formula  symmetry  system  method  remark  result  expt.
ordered GaSe0.5S0.5  R3m, rhombohedral  +0.5% uniaxial strain along [1-100]  HSE06+D3(BJ)  -  volume 22 Å³ per atom  -
HfSnSe3S  Cm  -  PET-OMat-S+D3(BJ) (machine-learned potential)  -  shear modulus (Hill average) 20.87 GPa; Young's modulus (Hill average) 52.46 GPa; highest zone-centre vibration of the computed cell 304.6 cm⁻¹; energy of mixing from HfSnS4 and HfSnSe4 in the P3m1 structure 4.873 meV/atom; Poisson's ratio (Hill average) 0.257  -
Ga5AlP4As2  P3m1, trigonal  -  r2SCAN+D3(BJ)  doubtful: it includes the strain energy of another functional's geometry  formation energy -0.3 eV per atom  -
ordered Mg0.2Cd0.2Zn0.6Te  R3m, rhombohedral  -  hybrid DFT (HSE06)  -  calculated band gap 2.0 eV  -
TaPd2  Immm, orthorhombic  -2.25% uniaxial strain along [001], other dimensions held  DFT (r2SCAN)  -  lowest optical phonon at the zone centre (negative if imaginary) 122.1 cm⁻¹  -
Pb3Sn3S4Se2  P3m1  -1% uniaxial strain along [0001]  DFT (r2SCAN)  -  calculated band gap 0.2 eV  -
VF3  Pm-3m, cubic  -  DFT (PBEsol)  -  density of states within about 0.2 eV of the Fermi level 0.716 states/eV per atom; mean Fermi velocity 1.987 10⁵ m/s; spin polarisation near the Fermi level 100 %; largest spin moment on one atom 1.609 μB  -
MgHfO3  R3c, rhombohedral  -  hybrid DFT (HSE06)  doubtful: it includes the strain energy of another functional's geometry  formation energy -3.4 eV per atom  -
zinc-blende AlAs  F-43m  -  PBEsol+D4  -  calculated band gap 1.3 eV  band gap 2.16 eV (298 K)
CoN  F-43m  at 3 GPa  DFT (PBEsol)  -  volume 9 Å³ per atom  -
Sn4PbTe5  I4  -  MVS  -  hole mass (harmonic mean over directions) 0.035 m_e  -
Cs2AgPBr6  Fm-3m, cubic  -  MGGAC  -  calculated smallest direct gap 2.086 eV  -
RuNi  P3m1, trigonal  -  hybrid DFT (HSE06)  -  density of states within about 0.2 eV of the Fermi level 0.872 states/eV per atom  -
Ni3AuSn2  P6/mmm, hexagonal  -  SevenNet-l3i5 (machine-learned potential)  -  volume 17 Å³ per atom  -
ordered ZnS0.5Se0.5  Cm, monoclinic  -  DFT (PBEsol)  -  calculated band gap 1.6 eV  -
Hf6NiSb2  P-62m, hexagonal  on the lattice of Hf6NiGa2  DFT (r2SCAN)  -  mean distance to the nearest neighbour 2.731 Å; mean distance from the Sb site to its 9 nearest neighbours 2.919 Å  -
BiSbS2O6F2  Pm, monoclinic  -  DFT (PBEsol)  -  volume 17 Å³ per atom  -
M'-YTaO4  -  -1% biaxial strain in the (010) plane  DFT (r2SCAN)  -  lowest optical phonon at the zone centre (negative if imaginary) 121.3 cm⁻¹; mean electronic relative permittivity 4.301; long-wavelength refractive index (mean over directions) 2.074  -
InAsSSe3  P1, triclinic  -  DFT (r2SCAN)  -  mean electron effective mass 0.73 electron masses  -
RbLiMgSe2  I-4m2, tetragonal  -  vdW-DF-cx  -  mean electron effective mass 0.23 electron masses  -
NiAu2CuSn2  Immm, orthorhombic  +2.25% uniaxial strain along [001]  PET-OMat-S (machine-learned potential)  -  energy relative to the unstrained cell 2.772 meV/atom; uniaxial stress, positive in tension 2.164 GPa  -
ordered In0.25Al0.75N  Pm, monoclinic  -  PET-OMAD-S (machine-learned potential)  -  elastic Debye temperature 666.4 K  -
YPdZn  Cmcm, orthorhombic  -  r2SCAN+SOC  -  density of states within about 0.2 eV of the Fermi level 0.521 states/eV per atom  -
Zr2N  P-3m1, trigonal  -  vdW-DF-cx  -  density of states within about 0.2 eV of the Fermi level 1.014 states/eV per atom; mean Fermi velocity 2.549 10⁵ m/s  -
layered perovskite Sr2VO4  -  +3% biaxial strain in the (001) plane, other dimensions held  r2SCAN+rVV10  -  density of states within about 0.2 eV of the Fermi level 0.423 states/eV per atom; spin polarisation near the Fermi level 99.86 %; largest spin moment on one atom 1.005 μB  -
ZrPdIn  Cmcm, orthorhombic  -  MACE-MPA-0 (machine-learned potential)  -  bulk modulus 96 GPa  -
stannite Cu2CdGeSe4  I-42m, tetragonal  -  PET-OMat-S+D3(BJ) (machine-learned potential)  -  volume 23 Å³ per atom  -
AuInAg2  P4/mmm, tetragonal  -  DFT (r2SCAN)  -  resistivity times mean free path, ρλ (along c) 13.12 10⁻¹⁶ Ω m²  -
HfTe  I4_1md, tetragonal  +2.25% shear strain between [110] and [001]  hybrid DFT (HSE06)  -  energy relative to the unstrained cell 1.683 meV/atom; shear stress 1.187 GPa  -
Rb2BaThS4  P2/m, monoclinic  -  DFT (r2SCAN)  -  formation energy -2.1 eV per atom  -
hexagonal CaH2  -  started as P63/mmc  DFT (r2SCAN)  -  energy relative to the Pnma structure 60.92 meV/atom  -
TiFe2Si  Fm-3m  -  DFT (LDA)  without LO-TO splitting  highest zone-center phonon frequency 357 cm⁻¹  -